With r2SCAN with semicore states, we obtain for a Zn atom (bonded to 5 O at 1.96 to 2.50 Å) in low-density a-InGaZnO<sub>4</sub> (ρ = 5.53 g/cm³) (quenched sample no. 8, free of defects) (remark: such values missed their lab check; a learned potential made the glass) a ⁶⁷Zn quadrupole coupling C_Q (eQV_zz/h) of -15.1 MHz.

With LAK on r2SCAN geometries, we obtain for a Zn atom (neighbours O at 1.92, 1.97, 1.99 and 2.02 Å; nearest metal Zn at 2.71 Å; 2.52 Å from the defect) at interstitial H (charge +1; as a hydroxyl; nearest metals Zn at 2.4 Å, Zn at 2.4 Å, Zn at 2.4 Å, Zn at 2.5 Å and Zn at 2.5 Å) in amorphous indium zinc oxide with an atomic In:Zn ratio of 1:5 (remark: such values missed their lab check; a learned potential made the glass) a ⁶⁷Zn quadrupole coupling C_Q (eQV_zz/h) of -17.2 MHz and an EFG tensor asymmetry of 0.56.

With HSE06 on r2SCAN geometries, we obtain for a Zn atom (neighbours O at 1.85, 1.90 and 1.91 Å; nearest metal Zn at 3.04 Å; 2.46 Å from the defect) at an O vacancy (charge +2; the missing O was bonded to 2 In and 2 Zn; nearest metals In at 2.2 Å, Zn at 2.5 Å, Zn at 2.5 Å, In at 2.7 Å and In at 3.2 Å) in amorphous indium zinc oxide with an atomic In:Zn ratio of 1:3 (remark: such values missed their lab check; a learned potential made the glass) a ⁶⁷Zn quadrupole coupling C_Q (eQV_zz/h) of 57.4 MHz and an EFG tensor asymmetry of 0.20.

Calculations on a Zn atom (bonded to 6 O; to 4 O without the defect; 2.65 Å from the defect) at interstitial H (charge -1; as a hydroxyl; nearest metals Ga at 2.3 Å, Zn at 2.3 Å, Zn at 2.4 Å, Zn at 2.6 Å and Zn at 2.7 Å) in amorphous gallium zinc oxide with an atomic Ga:Zn ratio of 1:2 with LAK on r2SCAN geometries (remark: such values missed their lab check; a learned potential made the glass; metals trap two of the electrons, and in HSE06 such forms are almost never as stable as charge +1; includes a lasting rearrangement of the glass) yield a ⁶⁷Zn quadrupole coupling C_Q (eQV_zz/h) of -10.0 MHz.

Calculations on a Zn atom (bonded to 4 O; 3.69 Å from the defect) at an O vacancy holding one H (charge -1; as H on metal; the missing O was bonded to 4 Zn; nearest metals Zn at 1.1 Å, Zn at 1.6 Å, Zn at 2.2 Å, Zn at 3.2 Å and Zn at 3.3 Å) in amorphous In-Ga-Zn oxide (In:Ga:Zn = 1:1:4) with HSE06 on r2SCAN geometries (remark: such values missed their lab check; a learned potential made the glass; metals trap two of the electrons, and in HSE06 such forms are almost never as stable as charge +1; includes a lasting rearrangement of the glass) yield a ⁶⁷Zn quadrupole coupling C_Q (eQV_zz/h) of -24.5 MHz.

Calculations on a Zn atom (bonded to 5 O; 3.40 Å from the defect) at an O vacancy holding two H (charge 0; as two H on metals; the missing O was bonded to 2 In and 1 Ga; nearest metals In at 1.8 Å, Ga at 2.1 Å, In at 2.4 Å, Ga at 3.1 Å and Zn at 3.4 Å) in amorphous In-Ga-Zn-O (In:Ga:Zn = 3:1:2) with r2SCAN (remark: such values missed their lab check; a learned potential made the glass; includes a lasting rearrangement of the glass) yield a ⁶⁷Zn quadrupole coupling C_Q (eQV_zz/h) of 18.6 MHz and an EFG tensor asymmetry of 0.63.

Calculations on a Zn atom (bonded to 4 O at 1.97 to 2.11 Å) in amorphous In-Ga-Zn oxide (In:Ga:Zn = 3:1:1) (defect-free, quenched sample 3) with r2SCAN with semicore states (remark: such values missed their lab check; a learned potential made the glass) yield a ⁶⁷Zn quadrupole coupling C_Q (eQV_zz/h) of 37.2 MHz.

Calculations on a Zn atom (bonded to 4 O; 3.79 Å from the defect) at interstitial H (charge -1; as a hydroxyl; nearest metals Zn at 2.5 Å, Zn at 2.6 Å, Ga at 2.9 Å, In at 3.4 Å and Ga at 3.5 Å) in amorphous In-Ga-Zn-O (In:Ga:Zn = 1:1:2) with HSE06 on r2SCAN geometries (remark: such values missed their lab check; a learned potential made the glass; metals trap two of the electrons, and in HSE06 such forms are almost never as stable as charge +1) yield a ⁶⁷Zn quadrupole coupling C_Q (eQV_zz/h) of -24.9 MHz.

With HSE06 on r2SCAN geometries, we obtain for a Zn atom (bonded to 4 O at 1.89 to 2.12 Å) in amorphous indium zinc oxide with an atomic In:Zn ratio of 1:2 (quenched sample no. 2, free of defects) (remark: such values missed their lab check; a learned potential made the glass) a ⁶⁷Zn quadrupole coupling C_Q (eQV_zz/h) of -28.5 MHz.

With r2SCAN, we obtain for a Zn atom (bonded to 4 O; 3.35 Å from the defect) at interstitial H (charge -1; as a hydroxyl; nearest metals Ga at 2.5 Å, Zn at 2.5 Å, Ga at 2.6 Å, In at 3.0 Å and Zn at 3.4 Å) in amorphous In-Ga-Zn oxide (In:Ga:Zn = 1:3:2) (remark: such values missed their lab check; a learned potential made the glass; metals trap two of the electrons, and in HSE06 such forms are almost never as stable as charge +1) a ⁶⁷Zn quadrupole coupling C_Q (eQV_zz/h) of -9.0 MHz and an EFG tensor asymmetry of 0.80.

Calculations on a Zn atom (neighbours O at 1.99, 2.05, 2.06 and 2.21 Å; H at 1.72 Å; nearest metal Zn at 2.91 Å; 1.72 Å from the defect) at interstitial H (charge -1; as H on metal; nearest metals Zn at 1.7 Å, Zn at 1.8 Å, Ga at 2.5 Å, Zn at 3.1 Å and Ga at 3.3 Å) in amorphous gallium zinc oxide with an atomic Ga:Zn ratio of 1:1 with LAK on r2SCAN geometries (remark: such values missed their lab check; a learned potential made the glass; usually not the lowest form at this charge) yield a ⁶⁷Zn quadrupole coupling C_Q (eQV_zz/h) of 24.5 MHz and an EFG tensor asymmetry of 0.11.

Calculations on a Zn atom (bonded to 4 O; 3.91 Å from the defect) at an O vacancy (charge 0; the missing O was bonded to 3 Ga; nearest metals Ga at 1.5 Å, Ga at 1.7 Å, Ga at 2.3 Å, Ga at 3.1 Å and Zn at 3.1 Å) in amorphous In-Ga-Zn-O (In:Ga:Zn = 1:4:1) with r2SCAN (remark: such values missed their lab check; a learned potential made the glass) yield a ⁶⁷Zn quadrupole coupling C_Q (eQV_zz/h) of 45.3 MHz and an EFG tensor asymmetry of 0.18.

Calculations on a Zn atom (bonded to 4 O; 3.41 Å from the defect) at an O vacancy holding two H (charge 0; as two H on metals; the missing O was bonded to 3 In and 1 Ga; nearest metals Ga at 1.9 Å, In at 2.3 Å, In at 2.6 Å, In at 2.6 Å and Ga at 3.3 Å) in amorphous In-Ga-Zn-O (In:Ga:Zn = 2:1:2) with r2SCAN (remark: such values missed their lab check; a learned potential made the glass) yield a ⁶⁷Zn quadrupole coupling C_Q (eQV_zz/h) of 21.7 MHz and an EFG tensor asymmetry of 0.05.

With r2SCAN with semicore states, we obtain for a Zn atom (bonded to 4 O at 1.89 to 2.32 Å) in amorphous In-Ga-Zn-O (In:Ga:Zn = 1:3:6) (quenched sample no. 2, free of defects) (remark: such values missed their lab check; a learned potential made the glass) a ⁶⁷Zn quadrupole coupling C_Q (eQV_zz/h) of 35.9 MHz.

With r2SCAN, we obtain for a Zn atom (bonded to 4 O at 1.91 to 2.12 Å) in amorphous gallium zinc oxide with an atomic Ga:Zn ratio of 1:5 (quenched sample no. 2, free of defects) (remark: such values missed their lab check; a learned potential made the glass) a ⁶⁷Zn quadrupole coupling C_Q (eQV_zz/h) of -23.4 MHz and an EFG tensor asymmetry of 0.83.

With LAK on r2SCAN geometries, we obtain for a Zn atom (bonded to 4 O; 3.77 Å from the defect) at an O vacancy (charge 0; the missing O was bonded to 2 In, 1 Ga and 1 Zn; nearest metals In at 1.9 Å, In at 2.2 Å, Ga at 2.4 Å, Zn at 3.0 Å and Zn at 3.4 Å) in amorphous In-Ga-Zn-O (In:Ga:Zn = 2:1:3) (remark: such values missed their lab check; a learned potential made the glass; includes a lasting rearrangement of the glass) a ⁶⁷Zn quadrupole coupling C_Q (eQV_zz/h) of -33.3 MHz.

Calculations on a Zn atom (bonded to 4 O; 2.31 Å from the defect) at an O vacancy holding two H (charge +2; as one H on metal and a hydroxyl; the missing O was bonded to 2 In and 1 Zn; nearest metals In at 2.0 Å, In at 2.1 Å, Zn at 2.3 Å, In at 3.2 Å and Zn at 3.3 Å) in amorphous In-Ga-Zn-O (In:Ga:Zn = 5:1:3) with HSE06 on r2SCAN geometries (remark: such values missed their lab check; a learned potential made the glass) yield a ⁶⁷Zn quadrupole coupling C_Q (eQV_zz/h) of 20.9 MHz.

Calculations on a Zn atom (bonded to 4 O; 3.40 Å from the defect) at an O vacancy (charge +2; the missing O was bonded to 3 Ga; nearest metals Ga at 2.5 Å, Ga at 2.7 Å, Ga at 3.3 Å, Zn at 3.3 Å and Zn at 3.4 Å) in amorphous In-Ga-Zn-O (In:Ga:Zn = 1:2:1) with LAK on r2SCAN geometries (remark: such values missed their lab check; a learned potential made the glass; includes a lasting rearrangement of the glass) yield a ⁶⁷Zn quadrupole coupling C_Q (eQV_zz/h) of -30.7 MHz.

Calculations on a Zn atom (with a share of the trapped electrons; neighbours O at 1.94, 2.07 and 2.08 Å; nearest metal In at 2.78 Å; 2.22 Å from the defect) at an O vacancy holding one H (charge -1; as H on metal; the missing O was bonded to 2 In and 2 Zn; nearest metals In at 2.1 Å, Zn at 2.2 Å, Zn at 2.3 Å, In at 2.4 Å and In at 2.8 Å) in amorphous In-Ga-Zn-O (In:Ga:Zn = 4:2:3) with LAK on r2SCAN geometries (remark: such values missed their lab check; a learned potential made the glass; it may ionize in a larger cell; metals trap two of the electrons, and in HSE06 such forms are almost never as stable as charge +1) yield a ⁶⁷Zn quadrupole coupling C_Q (eQV_zz/h) of 13.2 MHz and an EFG tensor asymmetry of 0.80.

With LAK on r2SCAN geometries, we obtain for a Zn atom (bonded to 4 O; to 5 O without the defect; 3.46 Å from the defect) at interstitial H (charge -1; as a hydroxyl; nearest metals In at 2.6 Å, In at 2.7 Å, In at 2.7 Å, Zn at 2.8 Å and Ga at 2.9 Å) in amorphous In-Ga-Zn-O (In:Ga:Zn = 5:1:6) (remark: such values missed their lab check; a learned potential made the glass; metals trap two of the electrons, and in HSE06 such forms are almost never as stable as charge +1; includes a lasting rearrangement of the glass) a ⁶⁷Zn quadrupole coupling C_Q (eQV_zz/h) of 24.6 MHz.

With LAK on r2SCAN geometries, we obtain for a Zn atom (bonded to 4 O; 3.60 Å from the defect) at interstitial H (charge -1; as a hydroxyl; nearest metals Ga at 2.4 Å, In at 2.7 Å, In at 2.9 Å, Zn at 2.9 Å and In at 3.1 Å) in amorphous In-Ga-Zn oxide (In:Ga:Zn = 2:1:1) (remark: such values missed their lab check; a learned potential made the glass; the structure isn't a minimum in HSE06; it may ionize in a larger cell; metals trap two of the electrons, and in HSE06 such forms are almost never as stable as charge +1; includes a lasting rearrangement of the glass) a ⁶⁷Zn quadrupole coupling C_Q (eQV_zz/h) of 19.8 MHz.